Simulation summary

## wurtzite AlN [P63mc], Hf on Al's site next to Mg on Al's site, charge +1, spin 1/2, about Cs symmetry, nucleus: Al with 4 N at 1.87 to 1.91 Å, 1.91 Å from the atom with the most spin, mean of 2 alike
PBEsol on HSE06 geometries results
remark: the isotropic part lacks core polarization
isotropic hyperfine parameter a for ²⁷Al: -15.5 MHz
axial part b of the aluminum-27 hyperfine interaction (A∥ = A_iso + 2b): 0.49 MHz

## Mg3CdTe4 [P-43m], Co on Cd's site, an ordered alloy
r2SCAN+rVV10 with HSE06 band edges results
remark: this method missed its lab check on levels
zero-phonon line for hole capture in charge state -1: 2.18 eV
reorganization energy for hole capture by the q = -1 defect: 0.19 eV
mean energy of the phonons coupled to hole capture by a centre of charge -1: 30 meV
lower-bound estimate of the Huang–Rhys parameter S for hole trapping in charge state -1: 6.2
classical hole capture barrier from the configuration coordinate diagram (initial charge -1): 5.38 eV
FWHM at 300 K of the luminescence from hole capture by a centre of charge -1: 0.24 eV

## cubic boron nitride [F-43m, No. 216], Mg at the B position complexed with Si at the B position (MgB–SiB), charge +1, spin 1/2, about Cs symmetry, nucleus: B with 4 N at 1.53 to 1.56 Å, 1.53 Å from the atom with the most spin, mean of 2 alike
r2SCAN on HSE06 geometries results
C_Q(¹¹B): 0.33 MHz
atomic spin population (Voronoi partitioning): -0.004 electrons

## loss of one H atom from adsorbed CH2C(O)CHCCH to the surface, forming CH2C(O)CHCC* and H*, on Al-terminated NiAl(100)
RPBE//rev-vdW-DF2 results
forward barrier E_a,fwd, referenced to the adsorbed reactant: 1.36 eV

## Mo-for-Ti substitution at the (113) twin boundary of C54-TiSi2, 1.4 at./nm² of solute, a < b < c
LAK + Landauer transport results
remark: the same calculation in r2SCAN missed its lab check on pure metals' clean boundaries; the solute hardly binds there; the solute's site lies off the boundary plane; may not be converged
RA_doped − RA_clean: 0.25 fΩ m²
areal resistance: 1.91 fΩ m²
mean electron reflectivity: 53.6 %
area-normalized Landauer conductance: 0.2807 ×10¹⁵ S/m²

## germanium vacancy (V_Ge) near the interface of SiO2 with (110)-oriented Si0.75Ge0.25 biaxially strained to match silicon, 2.9 Å from interface 1 on the Si0.75Ge0.25 side, at a site with 1 Ge and 3 Si nearest neighbours
HSE results
remark: one site in one model; this method missed its lab check
(-1/-2) charge transition level above the VBM of Si0.75Ge0.25: 0.77 eV
thermodynamic transition level (-1/-2), energy below the conduction band edge of Si0.75Ge0.25: 0.13 eV
(-1/-2) charge transition level above the a-SiO2 VBM: 4.58 eV
conduction band minimum of amorphous SiO2 minus the (-1/-2) charge transition level: 2.89 eV

## acetylacetone enol adsorbed on a bare Ag(111) slab, molecularly adsorbed at 0.87 per nm²
vdW-DF2 results
remark: the same calculation in r2SCAN+rVV10 missed its lab check
adsorption energy, defined as E(adsorbate/surface) − E(surface) − E(free adsorbate): -0.52 eV

## aqueous-phase Si–Br bond breaking by F⁻ attack on a Si(SiH3)3–Br cluster representing silicon after halogen etching, no further explicit solvent waters, etchant at 1 M, direct pathway, no adduct
r2SCAN-D4/SMD//B3LYP-D4 results
remark: this method missed its lab check; the change with temperature is unreliable; rough, as its top isn't a saddle; with so few waters the barrier may be far off
lg(k/s⁻¹) per bond from Eyring theory at 80 °C and c(etchant) = 1 mol/L: 9.6

## orthorhombic silicon carbodiimide nitride [Aea2, No. 41], P interstitial defect (P_{i})
HSE results
nearest-neighbour P–N distance, charge state +3: 1.80 Å
nearest-neighbour P–N distance, charge state +1: 1.75 Å
nearest-neighbour P–C distance, charge state 0: 1.76 Å
nearest-neighbour P–C distance, charge state -1: 1.80 Å
nearest-neighbour P–C distance, charge state -2: 1.85 Å
nearest-neighbour P–C distance, charge state -3: 1.87 Å

## amorphous In-Ga-O with In:Ga = 2:1, O atom (of a hydroxyl; neighbours In at 2.10 Å (which has 6 O), In at 2.12 Å (6 O); H at 0.982 Å; 0.98 Å from the defect) at interstitial H (charge +1; as a hydroxyl; nearest metals In at 2.5 Å, In at 2.5 Å, In at 2.6 Å, In at 2.9 Å and Ga at 3.0 Å)
r2SCAN with a full core hole results
remark: such values missed their lab check; a learned potential made the glass
O K-edge absorption onset shift relative to the same atom without the defect: 1.32 eV
O K-edge XAS centroid shift vs. the same atom in the defect-free structure: 0.71 eV

## V_O with 2 added H near the m-HfO2(001)/a-SiO2 interface, at a depth of 0.7 Å in monoclinic HfO2 from interface 1
TASK results
remark: one site in one model; the same calculation in HSE06 missed its lab check
E_t − E_V (+2/0, m-HfO2): 3.14 eV
E_t − E_V (0/-1, m-HfO2): 4.78 eV
E_t − E_V (-1/-2, m-HfO2): 5.16 eV

## single Mo adatom at an A step (with a square microfacet) of Pd(111)
r2SCAN+rVV10 results
remark: this method missed its lab check on metal adatoms; the adatom is metastable, as it's lower once it enters or rearranges the surface; functionals disagree on its spin; the slab's magnetism may be an artefact
adatom adsorption energy at the lower step edge, referenced to the isolated atom (negative if bound): -4.936 eV

## Al vacancy near the interface of SiO2 on polar Al0.25Ga0.75N surfaces, 3.9 Å into the Al0.25Ga0.75N from interface 2, the N face, (000-1), of Al0.25Ga0.75N against SiO2, at a site bonded to 4 N, Fermi level at the VBM of Al0.25Ga0.75N, against fcc Al
HISS results
remark: one site in one model; the defect moves or rebonds away from this site; not converged with the cell's size; a hybrid's energy for a metal is a doubtful reference; not checked against measurements
E_f (q = +4): 5.60 eV
E_f (q = +3): 6.02 eV
E_f (q = +2): 7.54 eV

## loss of one I atom from adsorbed SiHI2 to the Si/Ti-terminated Ti5Si3(0001) surface, leaving SiHI* and I*
rev-vdW-DF2 results
remark: not checked against measurements; the program warned about an electronic state
reaction energy at infinite separation of the adsorbed species: -1.30 eV

## cubic boron monoarsenide [F-43m, No. 216], Cd_B substitutional defect at a 30° Shockley partial with As core, Burgers vector 1/6⟨112⟩, line along ⟨110⟩, glide plane (111), core structure: glide set, with its core atoms paired along the line, one defect per 13.5 Å of line
HSE06 on r2SCAN geometries results
remark: not checked against measurements
equilibrium charge state q at the dislocation core for E_F = E_VBM + E_g/2: -1 e
stable q (bulk site, E_F − E_V = E_g/2): -1 e
Fermi level above the bulk VBM at which the defect in the bulk changes between charge states 0 and -1: 0.25 eV

## reaction Cu(hfac)(vtms)(g) + 2 Al(CH3)3(g) → CuAl(s) + Al(hfac)(CH3)2(g) + vtms(g) + 1/2 CH3CCH(g) + 5/2 CH4(g), hfac: hexafluoroacetylacetonate, vtms: vinyltrimethylsilane, SiC5H12
optB88-vdW//rev-vdW-DF2 results
remark: this method missed its lab check, putting depositions too far uphill
reaction energy (electronic): -2.51 eV
Gibbs free energy change at 200 °C for gaseous reactants and products each at 1 bar: -3.42 eV
Gibbs free energy change at 300 °C for gaseous reactants and products each at 1 bar: -3.60 eV
Gibbs free energy change at 400 °C for gaseous reactants and products each at 1 bar: -3.78 eV

## a single Pt adatom at a close-packed step of Ta(110)
GGA-PBEsol results
distance to the closest Ta atom at the foot of the step: 2.50 Å
Bader charge at the step's foot: -1.17 e
absolute Hirshfeld spin magnetic moment at the base of the step: 0.00 μ_B

## gas-phase dissociation GeH3(hmds) → GeH2(hmds) + H, hmds: bis(trimethylsilyl)amido
B2GP-PLYP-D3(BJ)//ωB97X-D3(BJ) results
remark: not checked against measurements
BDE at 0 K: 3.40 eV

## a-In–Ga–Zn–O with cation ratio In:Ga:Zn = 2:3:1, O atom (neighbours Ga at 1.83 Å (which has 4 O), Ga at 1.99 Å (5 O), In at 2.18 Å (6 O)), non-defective cell, melt-quench realization 7, spectrum broadened by 1 eV, photon energies calibrated using the experimental ZnO peak
r2SCAN with a full core hole results
remark: not checked against measurements; a learned potential made the glass
O K-edge absorption cross section at the 1st of 4 peaks: 0.87 Mb
O K-edge XAS peak cross-section (peak 2 of 4): 0.86 Mb
O K-edge XANES peak cross-section (peak 3 of 4): 0.89 Mb
σ_peak (O K-edge, peak 4 of 4): 0.38 Mb

## H-terminated Si(110) (apart from the reaction site), band of the umbrella of GeH3 bonded to Ge (mixed with the umbrella of GeH3 bonded to Si; one mode per cell) at the reacting site after the step Ge2H6(g) → GeH3* + GeH3* (at two bonded surface atoms (bare Si and bare Ge)), supercell cross-section 1.3 nm²
rev-vdW-DF2 results
remark: the product may have lower forms
harmonic frequency ω: 740 cm⁻¹

## cubic molybdenum [Im-3m, No. 229], nickel atoms randomly occupying molybdenum lattice sites, defect-to-lattice-site ratio 12.0:100
GGA-PBEsol results
shortest Ni–Ni distance: 2.59 Å
d_min(Ni–Mo): 2.55 Å
shortest Mo–Mo distance: 2.56 Å

## an N dangling bond (backed by three Ga) with S in place of the N near the interface of Si3N4 on the polar faces of GaN, 1.0 Å into the GaN from interface 2, the N face, (000-1), of GaN against Si3N4
r²SCAN results
remark: one site in one model; the carrier is trapped on other atoms nearby; the same calculation in HSE06 missed its lab check
(+2/+1) charge transition level above the VBM of GaN: 0.03 eV

## amorphous SiO2 with 4.1 OH per nm², band of the bend of OH bonded to Si (the highest in wavenumber of 3 such; one mode per cell) at the reacting site before the step O-H* + SiMe3(NC4H8) → O-SiMe2(NC4H8)* + CH4, 1.5 nm² cell
r2SCAN+rVV10 results
remark: not checked against measurements; one small patch, and a learned potential made the glass
out-of-plane IR intensity per cell: 12 km/mol

## C-type yttrium(III) oxide, Hf at the Y position complexed with Hf at the Y position (HfY–HfY), q = -1, S = 1/2, 6-fold and 6-fold coordinated Y sites with mean O–Y distances of 2.28 and 2.28 Å, approximate C1 symmetry
PBEsol on HSE06 geometries results
total spin-up minus spin-down population of the Hf atoms: 0.01 electrons
total spin-up minus spin-down population of the O atoms: 0.37 electrons
total spin-up minus spin-down population of the Y atoms: 0.62 electrons